Simulation summary

crystal, space group, case, functional, remark, surface energy [J/m^2], measured
FeGeHf(001) surface, "I4/mmm, No. 139", film thickness 19.7 Å, optB86b-vdW, doubtful: it includes the strain energy of another functional's geometry, 1.9, -
MgZn2S2Se, Imm2, "(010) surface, 11.8 Å film", HSE, -, 0.5, -
BiO6Pb2Ru(001) surface, "P21/c, No. 14", film thickness 8.3 Å, HSE, not the ground state, 0.3, -
CGa2Mn2Sc2(010) surface, "C2/m, No. 12", film thickness 8.2 Å, HSE, doubtful: it includes the strain energy of another functional's geometry, 0.1, -
Ta8V(100) surface, "I4/mmm, No. 139", film thickness 9.7 Å, r2SCAN+SOC, doubtful: it includes the strain energy of another functional's geometry, 2.6, -
LaIr2GeSi, I4mm, "(100) surface, 12.4 Å film", PET-OMAD-S (machine-learned potential), -, 1.7, -
CdSe2Te2Zn3(11-20) surface, "P3m1, No. 156", film thickness 8.4 Å, HSE, -, 0.2, -
Cs5F4H(110) surface, "I4/m, No. 87", film thickness 6.7 Å, r²SCAN, -, 0.2, -
CuGaRhTa(110) surface, "F-43m, No. 216", film thickness 4.3 Å, r²SCAN, -, 1.9, -
Mo6Ni7, R-3m, "(10-11) surface, 4.0 Å film", r2SCAN+rVV10, -, 3.2, -
Sr3Cu2O5, Immm, "(010) surface, 3.9 Å film", GGA-PBEsol, -, 1.0, -
CoFe5(11-20) surface, "P-3m1, No. 164", film thickness 4.0 Å, vdW-DF2, doubtful: it includes the strain energy of another functional's geometry, 1.9, -
GeNi4Zn3(100) surface, "I4/mmm, No. 139", film thickness 9.6 Å, MACE-MPA-0 (machine-learned potential), -, 1.3, -
LaCuZnGa2, I-4m2, "(100) surface, 4.3 Å film", BEEF-vdW, doubtful: it includes the strain energy of another functional's geometry, 1.1, -
Hf3Ni2Zn9(010) surface, "Immm, No. 71", film thickness 9.1 Å, mBEEF, doubtful: it includes the strain energy of another functional's geometry, 1.5, -
AuCuIn(110) surface, "I4mm, No. 107", film thickness 9.6 Å, BLYP, doubtful: it includes the strain energy of another functional's geometry, -0.2, -
cadmium monoxide(0001) surface, "P63/mmc, No. 194", film thickness 11.8 Å, r²SCAN, -, 0.6, "CdO (Fm-3m): mean surface energy 0.5 J/m² (rough surface enthalpy from heat of dissolution of powder, heat of solution calorimetry)"
AlMn2Si(100) surface, "I4/mmm, No. 139", film thickness 5.6 Å, HSE, doubtful: it includes the strain energy of another functional's geometry, 0.9, -
TaW6, R-3, "(10-10) surface, 6.8 Å film", PET-MAD-S 1.6 (machine-learned potential), -, 3.6, -
face-centered cubic zirconium(110) surface, -, film thickness 4.7 Å, GGA-PBEsol, -, 1.8, "Zr (α (hcp), P63/mmc): mean surface energy 1.9 J/m²"
Pt2Ru5(010) surface, "Immm, No. 71", film thickness 3.8 Å, HSE, doubtful: it includes the strain energy of another functional's geometry, 2.9, -
BaSi2, P4332, "(001) surface, 5.0 Å film", PET-OMat-S (machine-learned potential), -, 0.5, -
Al7La6(10-11) surface, "R-3m, No. 166", film thickness 14.9 Å, GGA-PBEsol, -, 1.1, -
Ti2MoAu, P4/mmm, "(110) surface, 4.5 Å film", HSE, doubtful: it includes the strain energy of another functional's geometry, 2.0, -